Computed values

Within r2SCAN+rVV10 shifted to the HSE06 gap, rhombohedral Cs4CaCl6 (R-3c) is found to have an E_onset (direct absorption, α = 1/μm) of 6.38 eV, a computed energy difference ΔE (absorption onset minus band gap) of 0.03 eV, an E_onset (direct absorption, α = 10/μm) of 7.06 eV, a direct absorption coefficient at 589 nm of 0.00 per μm and a photovoltaic efficiency limit of a 0.5 μm film from direct optical transitions of 0.0 %.

C8H11ClCuN2O3S (P-1) was studied in r2SCAN+rVV10 shifted to the HSE06 gap, where its E_onset (direct absorption, α = 1/μm) equals 4.23 eV, its computed energy difference ΔE (absorption onset minus band gap) equals 0.52 eV, its E_onset (direct absorption, α = 10/μm) equals 4.95 eV, its direct absorption coefficient at 589 nm equals 0.00 per μm and its photovoltaic efficiency limit of a 0.5 μm film from direct optical transitions equals 0.0 %.

Within r2SCAN shifted to the HSE06 gap, orthorhombic UV2O8 (uranyl metavanadate) (Pnma) is found to have an E_onset (direct absorption, α = 1/μm) of 3.96 eV, a computed energy difference ΔE (absorption onset minus band gap) of 0.04 eV, an E_onset (direct absorption, α = 10/μm) of 4.29 eV, a direct absorption coefficient at 589 nm of 0.00 per μm and a photovoltaic efficiency limit of a 0.5 μm film from direct optical transitions of 0.0 %.

Within r2SCAN+rVV10 shifted to the HSE06 gap, orthorhombic Ag(NH3)CN (Pbcm) is found to have an E_onset (direct absorption, α = 1/μm) of 3.44 eV, a computed energy difference ΔE (absorption onset minus band gap) of 0.40 eV, an E_onset (direct absorption, α = 10/μm) of 3.79 eV, a direct absorption coefficient at 589 nm of 0.00 per μm and a photovoltaic efficiency limit of a 0.5 μm film from direct optical transitions of 1.3 %.

Cs2LaAcO4 (P2/m) was studied in r2SCAN shifted to the HSE06 gap, where its E_onset (direct absorption, α = 1/μm) equals 4.11 eV, its computed energy difference ΔE (absorption onset minus band gap) equals 0.44 eV, its E_onset (direct absorption, α = 10/μm) equals 5.58 eV, its direct absorption coefficient at 589 nm equals 0.00 per μm and its photovoltaic efficiency limit of a 0.5 μm film from direct optical transitions equals 0.1 %.

monoclinic LiNiOF2 (P21/c) was studied in r2SCAN+U shifted to the HSE06 gap, where its E_onset (direct absorption, α = 1/μm) equals 4.86 eV, its computed energy difference ΔE (absorption onset minus band gap) equals 0.09 eV, its E_onset (direct absorption, α = 10/μm) equals 5.20 eV, its direct absorption coefficient at 589 nm equals 0.00 per μm and its photovoltaic efficiency limit of a 0.5 μm film from direct optical transitions equals 0.0 %.

Within r2SCAN shifted to the HSE06 gap, monoclinic Cs4KReO6 (C2/m) is found to have an E_onset (direct absorption, α = 1/μm) of 3.89 eV, a computed energy difference ΔE (absorption onset minus band gap) of 0.34 eV, an E_onset (direct absorption, α = 10/μm) of 4.16 eV, a direct absorption coefficient at 589 nm of 0.00 per μm and a photovoltaic efficiency limit of a 0.5 μm film from direct optical transitions of 0.1 %.

Within r2SCAN+rVV10 shifted to the HSE06 gap, monoclinic C15H14O7 (P21) is found to have an E_onset (direct absorption, α = 1/μm) of 4.45 eV, a computed energy difference ΔE (absorption onset minus band gap) of 0.01 eV, an E_onset (direct absorption, α = 10/μm) of 4.55 eV, a direct absorption coefficient at 589 nm of 0.00 per μm and a photovoltaic efficiency limit of a 0.5 μm film from direct optical transitions of 0.0 %.

Within r2SCAN shifted to the HSE06 gap, rhombohedral Mg2NCl (magnesium nitride chloride) (R-3m) is found to have an E_onset (direct absorption, α = 1/μm) of 3.69 eV, a computed energy difference ΔE (absorption onset minus band gap) of 0.04 eV, an E_onset (direct absorption, α = 10/μm) of 5.21 eV, a direct absorption coefficient at 589 nm of 0.00 per μm and a photovoltaic efficiency limit of a 0.5 μm film from direct optical transitions of 0.5 %.

C12H16Cl2N2O (P-1) was studied in r2SCAN+rVV10 shifted to the HSE06 gap, where its E_onset (direct absorption, α = 1/μm) equals 3.48 eV, its computed energy difference ΔE (absorption onset minus band gap) equals 0.12 eV, its E_onset (direct absorption, α = 10/μm) equals 4.58 eV, its direct absorption coefficient at 589 nm equals 0.00 per μm and its photovoltaic efficiency limit of a 0.5 μm film from direct optical transitions equals 1.2 %.

hexagonal In2(HPO3)3 (indium(III) phosphite) (P63/m) was studied in r2SCAN shifted to the HSE06 gap, where its E_onset (direct absorption, α = 1/μm) equals 6.81 eV, its computed energy difference ΔE (absorption onset minus band gap) equals 0.20 eV, its E_onset (direct absorption, α = 10/μm) equals 7.21 eV, its direct absorption coefficient at 589 nm equals 0.00 per μm and its photovoltaic efficiency limit of a 0.5 μm film from direct optical transitions equals 0.0 %.

tetragonal KNaAmNbO5 (P4/nmm) was studied in r2SCAN shifted to the HSE06 gap, where its E_onset (direct absorption, α = 1/μm) equals 3.75 eV, its computed energy difference ΔE (absorption onset minus band gap) equals 0.11 eV, its E_onset (direct absorption, α = 10/μm) equals 5.20 eV, its direct absorption coefficient at 589 nm equals 0.00 per μm and its photovoltaic efficiency limit of a 0.5 μm film from direct optical transitions equals 0.3 %.